DFT results

Rh lattice self-diffusion | DFT (r2SCAN) (remark: this method missed its lab check) | formation energy of the Rh vacancy 1.81 eV | formation energy of the Rh self-interstitial 6.50 eV
isolated neutral Ne–Sc diatomic system, lowest electronic state found, head-on collision, by centre-of-mass energy | scalar-relativistic Hartree-Fock (remark: not checked against measurements) | distance of closest approach (at 1000 eV) 0.3953 Å | distance of closest approach (at 3000 eV) 0.2412 Å
4H-silver | r2SCAN + spin-orbit coupling (remark: not checked against measurements) | ballistic conductance per area (across the (0001) plane) 0.848 ×10¹⁵ S/m² | ballistic conductance per area (across the (10-10) plane) 0.854 ×10¹⁵ S/m² | ballistic conductance per area (across the (11-20) plane) 0.910 ×10¹⁵ S/m² | ballistic conductance per area (across the (10-11) plane) 0.858 ×10¹⁵ S/m² | ballistic conductance per area (mean over all planes) 0.870 ×10¹⁵ S/m²
clean GaAs(001) with α-type c(4×4) reconstruction, reaction Zn(CH3)2(g) → ZnCH3* + CH3* (dissociative adsorption; ZnCH3 goes to the Ga atom and CH3 to the As atom) at the two atoms of one dimer (bare Ga and bare As), the dimer is the middle one of its block, 1.28 nm² cell | r2SCAN+rVV10 | zero-point correction to the activation barrier (from the adsorbed state) -0.02 eV | zero-point correction to the transition-state energy (relative to the separated reactants) 0.01 eV | zero-point correction to the adsorption energy before reaction 0.02 eV | zero-point correction to the reaction energy (from the separated reactants to the product) 0.06 eV
indium-doped wurtzite AlN (25% of cation sites) with dopants only in alternate basal planes, stress-free, Al36In12N48 cell | r2SCAN+rVV10 | density 4.526 g/cm³ | effective polar phonon frequency (perpendicular to c) 598 cm-1 | effective polar phonon frequency (along c) 587 cm-1
non-crystalline InGaZnO4, H atom (neighbours Zn at 1.71 Å (which has 4 O), Ga at 1.80 Å (4 O); nearest O at 2.43 and 2.44 Å) at interstitial H (charge -1; as H on metal; nearest metals Zn at 1.7 Å, Ga at 1.8 Å, Zn at 2.7 Å, Ga at 2.9 Å and Zn at 3.0 Å) | HSE06 on r2SCAN geometries (remark: such values missed their lab check, which had only other elements; a learned potential made the glass; usually not the lowest form at this charge; the sign means little, as η is near 1) | quadrupole coupling C_Q of ²H 0.039 MHz | field-gradient asymmetry η 0.89
antipolar orthorhombic (Pbca) Hf0.5Zr0.5O2 with Si on 6.25% of the cation sites, clamped to the polar phase's (001) plane at -2% biaxial strain, in its own lowest orientation, one quasi-random Hf15Zr15Si2O64 cell | r2SCAN+rVV10 | volume per cation site 32.53 Å³ | mean in-plane stress (positive if tensile) -3.7 GPa
amorphous InZnO_x (In/Zn = 1/2), O atom (bonded to 1 In and 3 Zn; 3.02 Å from the defect) at an O vacancy (charge +2; the missing O was bonded to 1 In and 3 Zn; nearest metals Zn at 2.0 Å, Zn at 2.2 Å, In at 2.4 Å, Zn at 2.7 Å and Zn at 3.3 Å) | DFT (r2SCAN) (remark: such values missed their lab check; a learned potential made the glass; includes a lasting rearrangement of the glass) | quadrupole coupling C_Q of ¹⁷O 4.86 MHz | field-gradient asymmetry η 0.41
cubic silicon carbide (SiC) [F-43m], Shockley partial with its Burgers vector at 90° to the dislocation line, Burgers vector 1/6⟨112⟩, line along ⟨110⟩, glide plane (111), core structure: glide set, with the single-period reconstruction, dipole array with cores 15 Å apart | HSE06 on r2SCAN geometries (remark: the same calculation in r2SCAN missed its lab check) | core energy above that of the lowest structure in r2SCAN (mean of the C and Si cores) 0.083 eV/Å
the reaction Ni(iPr-dad)* + O* → Ni(CH3CH(CH3)NCHCHNC(CH3)CH3)* + OH* on Ni(111), iPr-dad: 1,4-diisopropyl-1,4-diazabutadiene | rev-vdW-DF2 (remark: this method missed its lab check) | activation barrier from the separately adsorbed reactants 0.92 eV
amorphous In-Ga oxide (In:Ga = 1:5), Ga atom (bonded to 4 O; 3.53 Å from the defect) at an O vacancy (charge 0; the missing O was bonded to 3 Ga; nearest metals Ga at 1.5 Å, Ga at 1.8 Å, Ga at 2.1 Å, Ga at 3.2 Å and Ga at 3.5 Å) | DFT (r2SCAN) (remark: not checked against measurements; a learned potential made the glass; with the core hole its sign may differ) | initial-state Ga 1s binding-energy shift (relative to its element's mean in the defect-free film) 0.34 eV | initial-state Ga 1s binding-energy shift (relative to the same atom without the defect) 0.23 eV
N on O's site in amorphous In-Ga oxide (In:Ga = 2:1), at an O site originally bonded to Ga at 1.85 Å, In at 2.07 Å, In at 2.11 Å | hybrid DFT (HSE06) (remark: a learned potential made the glass; not checked against measurements, and a related check on crystals missed; a single hole may be bound too weakly; one site in one model; may include the glass's own relaxation) | effective correlation energy U 0.65 eV
amorphous MoO3 with 4.1 OH per nm² (a model of molybdenum's native oxide), reaction HfCp(NMe2)3 → Hf(C5H5)(NMe2)2* + NMe2* (HfCp(NMe2)3 = (cyclopentadienyl)tris(dimethylamido)hafnium), 1.46 nm² cell | r2SCAN+rVV10 (remark: not checked against measurements; one patch of a glass that a learned potential made) | reaction energy (from the separated reactants to the adsorbed products, with the surface annealed) -1.86 eV
gaseous osmium tetroxide (OsO4), Os atom (bonded to 4 O), isolated molecule | HSE06 ΔSCF on r2SCAN+rVV10 geometries (remark: its lab check passed, but lacked some of these elements; its calibration, in a metal, may not carry over; functionals disagree widely; less sure for a transition metal in a compound) | core-level Os 4f7/2 binding energy (from the vacuum level, calibrated to one measured line) 65.69 eV
graphite(0001), one impact of a neutral 5 eV Ar atom, incident at 45° from the normal, on a line that passes 1.47 Å from C at the top and 0.92 Å from C at the top, slab at 0 K, at the moment of the greatest force on the projectile | r2SCAN molecular dynamics (remark: the total energy wasn't well conserved; one trajectory, not a mean) | kinetic energy of the projectile 2.57 eV
clean Cu(111) vs. amorphous SiO2 with 4.1 OH/nm², initial uptake of HfCl4 after the inhibitor methanesulfonic acid (100 Pa; a full layer wherever it stays), precursor at 10 Pa | transition-state theory on r2SCAN+rVV10 (no better than guessing on published processes) (remark: this method missed its lab check on sticking probabilities; first steps on ideal surfaces, not a film's selectivity; one patch of a glass that a learned potential made; the limits are for a further step that takes 1 s or no time; the slab has a lower form; this approach missed its lab check on selectivity; uptake on Cu(111) is rough; uptake on SiO2 may be too low) | lower limit of log10 of the uptake rate on Cu(111) over that on SiO2 (150 °C) 0.0 | lower limit of log10 of the uptake rate on Cu(111) over that on SiO2 (250 °C) 6.5 | upper limit of log10 of the uptake rate on Cu(111) over that on SiO2 (150 °C) 9.6 | upper limit of log10 of the uptake rate on Cu(111) over that on SiO2 (250 °C) 8.8
gaseous [BEtCl2]2 | PBE0-D3(BJ) | B-C distance (centre to ligand) 1.553 Å | B-Cl distance (centre to ligand) 1.756 Å | intrinsic atomic orbital charge on the central B 0.23 e | Bader charge on the central B 2.02 e | distance between the two central atoms 3.836 Å
Al adatom on Al(110) | transition-state theory on r2SCAN+rVV10 (remark: this method missed its lab check on barriers; the prefactor is assumed, and may be tenfold off) | rate per path of exchange with a surface atom (25 °C) 46 s⁻¹ | rate per path of exchange with a surface atom (100 °C) 7500 s⁻¹ | rate per path of exchange with a surface atom (250 °C) 2.5e+06 s⁻¹ | rate per path of exchange with a surface atom (400 °C) 6.2e+07 s⁻¹
wurtzite GaN with Zn on 16.7% of the cation sites and Ti on 16.7% of the cation sites, (0001) film at 0% biaxial strain, one quasi-random Ga32Zn8Ti8N48 cell, single domain | r2SCAN+rVV10 (remark: this method missed its lab check) | piezoelectric constant d33,f of a clamped film (along its normal) 3.03 pm/V
reaction in water in which H2O2, acting with the H3O⁺ cation, oxidizes the Ge–Si bond of Ge(SiH3)(OH)2-SiH3 (a molecular model of SiGe), 3 further explicit waters, etchant at 1 mol/L, its parts already together, multistep oxidation | r2SCAN-D4/SMD//B3LYP-D4 (remark: this method missed its lab check) | Gibbs energy of the reactant complex relative to the separated reactants (25 °C) -2.3 kJ/mol | Gibbs energy of the first intermediate relative to the separated reactants (with the bond whole, 25 °C) 61.4 kJ/mol | Gibbs energy of the second transition state relative to the separated reactants (Ge-Si breaks, 25 °C) 80.1 kJ/mol | Gibbs energy of the second intermediate relative to the separated reactants (with the bond broken and nothing in its place, 25 °C) 13.4 kJ/mol | Gibbs energy of the third transition state relative to the separated reactants (Ge-O forms, O-O breaks and 2 H transfers, 25 °C) 26.7 kJ/mol | Gibbs energy of the product complex relative to the separated reactants (25 °C) -448.9 kJ/mol
unsupported (110) nanosheet comprising 8 cationic layers of m-Hf0.5Zr0.5O2 (P21/c), Hf and Zr in alternate planes, 1×2 cell, bare | r2SCAN on r2SCAN+rVV10 geometries (remark: not checked against measurements) | surface energy (mean of both faces) 1.57 J/m2 | energy relative to the bulk monoclinic (P21/c) phase 469.4 meV per cation | energy of the crystal that it was cut from relative to the bulk monoclinic (P21/c) phase 0.3 meV per cation | magnitude of the difference between its faces' vacuum levels 0.04 eV
H-covered Si(111) (one H on each first-layer Si) after incorporating 2.6 HCl units per nm² of surface, recoil ejection of Cl from the surface, kick along the outward normal to the Cl atom, which has 1 Cl-Si bond to the surface and is outermost, 1.15 nm² cell at 0 K | PBEsol on r2SCAN geometries (remark: the same calculation in r2SCAN missed its lab check on differences between elements' cohesive energies) | frozen-atom removal energy (to take neutral Cl far away with every atom frozen) 4.70 eV
alpha-quartz SiO2 [P3221], Ge on Si's site next to interstitial O, charge -1, spin 1/2, about C1 symmetry, nucleus: O with 1 Si at 1.60 Å and 1 Ge at 1.76 Å, 2.65 Å from the atom with the most spin | hybrid DFT (HSE06) | principal ¹⁷O hyperfine value (smallest in size) 5.57 MHz | principal ¹⁷O hyperfine value (middle in size) 5.92 MHz | principal ¹⁷O hyperfine value (largest in size) 6.72 MHz | core-polarization part of the isotropic ¹⁷O hyperfine coupling -0.38 MHz
amorphous In-Ga-Zn-O (In:Ga:Zn = 5:1:6), O atom (bonded to 3 In and 1 Zn; 3.70 Å from the defect) at interstitial H (charge -1; as a hydroxyl; nearest metals In at 2.5 Å, In at 2.6 Å, Zn at 2.6 Å, Zn at 2.7 Å and In at 2.9 Å) | DFT (r2SCAN) (remark: such values missed their lab check; a learned potential made the glass; it may ionize in a larger cell; metals trap two of the electrons, and in HSE06 such forms are almost never as stable as charge +1; includes a lasting rearrangement of the glass) | quadrupole coupling C_Q of ¹⁷O 2.35 MHz | field-gradient asymmetry η 0.32